First-principles data

## non-crystalline SiO₂ with 4.1 surface OH groups per square nanometer, reaction [C6H6O3P]* + Ru(tmm)(CO)3 → [C6H6O3P]Ru(tmm)(CO)2* + CO (Ru(tmm)(CO)3 = tricarbonyl(trimethylenemethane)ruthenium) at a full inhibitor layer of phenylphosphonic acid (bound by PhPO3H2 + OH* → PC6H6O3* + H2O; 3.4 per nm²), 10 Pa gas pressure, 1.45 nm² cell
transition-state theory on r2SCAN+rVV10 results
remark: not checked against measurements; an unconfirmed saddle; one patch of a glass that a learned potential made; the slab has a lower form; with estimated vibrations
Arrhenius activation energy of the reaction from the adsorbed state (250 °C): 1.83 eV
log10 of the prefactor of the reaction from the adsorbed state in s⁻¹ (250 °C): 11.9
log10 of the rate constant of the reaction from the adsorbed state in s⁻¹ (250 °C): -5.7
log10 of the reverse rate constant in s⁻¹ (250 °C): 9.2
log10 of the reaction probability per collision (250 °C): -18.7

## clean W(110), reaction [C3H2N2]H* + Hf(NMe2)4 → [C3H2N2]Hf(NMe2)3* + HNMe2 (Hf(NMe2)4 = tetrakis(dimethylamido)hafnium) at a full inhibitor layer of imidazole (bound by imidazole → C3H3N2* + ½ H2; 6.1 per nm²), surface cell area 1.48 nm²
r2SCAN+rVV10 results
Bader charge of the reacting H atom at the transition state: 0.41 e
Bader charge of the reacting Hf atom at the transition state: 2.43 e

## amorphous HfO2 with 6.7 OH per nm², reaction O-H* + HfCpCl3 → O-Hf(C5H5)Cl2* + HCl (HfCpCl3 = trichloro(cyclopentadienyl)hafnium) at a full inhibitor layer of aniline (bound by aniline + OH* → C6H6N* + H2O; 4.2 per nm²), less one molecule per cell,, 1.19 nm² cell
HSE06-D3(BJ)//r2SCAN+rVV10 results
remark: not checked against measurements; from a constrained structure, not a true saddle; one patch of a glass that a learned potential made; the true top may be higher
transition-state energy (relative to the separated reactants): 0.18 eV
activation barrier (from the adsorbed state): 1.11 eV
shift of the transition-state energy by the inhibitor (inhibited less uninhibited surface, each at its best site): 1.59 eV

## bare Ru(0001), tricarbonyl(trimethylenemethane)ruthenium adsorbed on a full inhibitor layer of 1,3-diisopropylimidazol-2-ylidene (bound by IiPr → C9H15N2* + ½ H2; 1.9 per nm²), 1.57 nm² cell, gas at 10 Pa
transition-state theory on optB88-vdW//r2SCAN+rVV10 results
remark: not checked against measurements; with estimated vibrations
log10 of the equilibrium fractional coverage by the intact molecule, ignoring reactions (250 °C): -8.8

## non-crystalline Al₂O₃ with 7.2 surface OH groups per square nanometer, reaction O-H* + WOCl4 → O-WOCl3* + HCl at a full inhibitor layer of (dimethylamino)trimethylsilane (bound by SiMe3(NMe2) + H* → SiC3H9* + C2H7N; 2.7 per nm²), less one molecule per cell,, 10 Pa gas pressure, 1.11 nm² cell
transition-state theory on HSE06-D3(BJ)//r2SCAN+rVV10 results
remark: not checked against measurements; one patch of a glass that a learned potential made; the slab has a lower form; with estimated vibrations
log10 of the net rate per site in s⁻¹, ignoring competing reactions (250 °C): 4.1
log10 of the net rate per site in s⁻¹, ignoring competing reactions (400 °C): 4.0
log10 of the net rate per site in s⁻¹, ignoring competing reactions (550 °C): 4.0

## TiN(100) (clean surface), reaction C12H28NSi* → CH3* + C11H25NSi* at a full inhibitor layer of (dimethylamino)dimethyl(octyl)silane (bound by SiMe2(nOct)(NMe2) → SiC12H28N* + ½ H2; 1.1 per nm²), surface cell area 1.78 nm²
transition-state theory on rev-vdW-DF2//r2SCAN+rVV10 results
remark: r2SCAN+rVV10 missed its lab check on layers' densities and losses; a higher saddle may lie on the way; the products may lie far above their lowest places; the saddle may be that of another motion; with estimated vibrations
log10 of the reverse rate constant in s⁻¹ (250 °C): 12.6

## clean Cu(111), reaction Ru(EtCp)2 → C14H17Ru* + H* (by C-H scission; Ru(EtCp)2 = bis(ethylcyclopentadienyl)ruthenium) at a full inhibitor layer of butylsilane (bound by SiH3(nBu) → SiC4H11* + ½ H2; 6.1 per nm²), less one molecule per cell,, surface cell area 1.48 nm²
optB88-vdW//r2SCAN+rVV10 results
remark: not checked against measurements; a product has no bond to the surface, and might desorb
reaction energy (from the separated reactants to the adsorbed products): 1.02 eV